First-principles data

* V2NdRb3O8 (P-3m1, trigonal): HSE06 (remark: 4f levels left out) computed energy gap 4.97 eV
* AlGaCoO4 (P4122, tetragonal): HSE06 magnitude of the largest Co magnetic moment within atomic spheres 2.61 μB
* Tl11Rb8 (R-3c, rhombohedral): r²SCAN electron count per formula unit in the interstitial region 0.09
* La3MgPd8 (R3m): r²SCAN real part of the dielectric function at 633 nm -2.1, imaginary dielectric function ε2(633 nm) 17
* Pd6ScTe (P4/mmm, tetragonal): r²SCAN incompressibility 150 GPa
* Ga5RhSc6 (Cmmm, orthorhombic): r²SCAN Vzz at the Rh nucleus -2.76 ×10²¹ V/m², EFG asymmetry parameter η at the Rh site 0.45
* HgFrPo (Immm, orthorhombic): r²SCAN+rVV10 Vzz at the Fr nucleus 8.71 ×10²¹ V/m², EFG asymmetry parameter η at the Fr site 0.87, Vzz at the Po nucleus -61.1 ×10²¹ V/m², EFG asymmetry parameter η at the Po site 0.97
* CrCuAu6 (P4/mmm): r²SCAN shortest Au–Au distance 2.83 Å, distance between the nearest copper and gold atoms 2.83 Å, distance between the nearest chromium and gold atoms 2.88 Å
* Zn4Cu3Ni (P4/mmm, tetragonal): r²SCAN bare conduction-electron plasma energy Ep 8.14 eV, smallest principal value of unscreened ħω_p 7.81 eV, lowest-energy plasmon 11.51 eV, localised surface plasmon Q factor (−ε1/ε2) for 633 nm light 1.8, fraction of incident sunlight absorbed by an opaque specimen 23 %, luminous transmittance T_lum for a 10 nm thin film 44 %
* ScCoAgF6 (P-31c, trigonal): r²SCAN+U paramagnetic Curie temperature θp -0.46 K
* HgIn4As4Se (R3m): r²SCAN+rVV10 shear modulus μ 25.0 GPa, E-modulus 65.7 GPa, Poisson's coefficient ν 0.31, mass per unit volume 6.09 g/cm3, bulk modulus 58.4 GPa, universal anisotropy 0.79
* GaF3 (Pnma): r²SCAN valence-band separation Ev1 − Ev2 0.00 eV
* UCl3·7H2O (P-1, triclinic): r²SCAN+rVV10 total magnetic moment per atom 0.12 μB/atom
* Al2BaGe2 (I4/mmm, tetragonal): r²SCAN average Bader volume of Ba 28.0 Å³, average Bader volume of Al 9.3 Å³, average Bader volume of Ge 36.2 Å³
* Cr2Cs3Cl7 (I4/mmm, tetragonal): HSE06 computed energy gap 0.57 eV
* BaHo2CoO5 (Pnma): r²SCAN+U average Bader volume of Ba 22.5 Å³, average Bader volume of Ho 12.6 Å³, average Bader volume of Co 9.6 Å³, average Bader volume of O 13.0 Å³
* In3Zn3Y2 (Pmmm, orthorhombic): r²SCAN average Bader volume of Y 16.4 Å³, average Bader volume of Zn 20.6 Å³, average Bader volume of In 25.8 Å³
* Rh4MgSr2Sb3 (P-4m2, tetragonal): r²SCAN C_abs/V of a small sphere in water (400–700 nm) 25 μm²/μm³, C_abs/V of a small sphere in water (700–1350 nm) 6.6 μm²/μm³
* Zn3Ir2Ca2 (C2/m, monoclinic): r²SCAN distance between the nearest iridium and zinc atoms 2.53 Å, distance between the nearest calcium and iridium atoms 2.91 Å
* Mg5Pd4In4 (I4/m): r²SCAN bare conduction-electron plasma energy Ep 5.38 eV, smallest principal value of unscreened ħω_p 4.75 eV, lowest-energy plasmon 11.69 eV, localised surface plasmon Q factor (−ε1/ε2) for 633 nm light 0.91, fraction of incident sunlight absorbed by an opaque specimen 27 %, luminous transmittance T_lum for a 10 nm thin film 25 %
* Pt6LaB2 (P6/mmm, hexagonal): r²SCAN intensity reflection coefficient at 450 nm 56 %, intensity reflection coefficient at 550 nm 50 %, intensity reflection coefficient at 633 nm 45 %, intensity reflection coefficient at 650 nm 44 %
* CuZr5Sb3 (P63/mcm, hexagonal): r²SCAN number of electrons in occupied 5p states per Sb atom 3.6, normalized first moment of the occupied Sb 5p projected density of states about EF -3.72 eV
* SnAlY2 (Amm2, orthorhombic): r²SCAN E_f -0.71 eV per atom
* Rh2IrAl (I4/mmm): r²SCAN intraband plasma frequency 3.39 eV, Fermi velocity vF (rms) 3.60 ×10⁵ m/s, resistivity–mean free path product (ρλ) 17.9 ×10⁻¹⁶ Ω m², ħω_p,min 3.38 eV, maximum plasma frequency 3.41 eV, resistivity–mean free path product along the best axis 17.4 ×10⁻¹⁶ Ω m²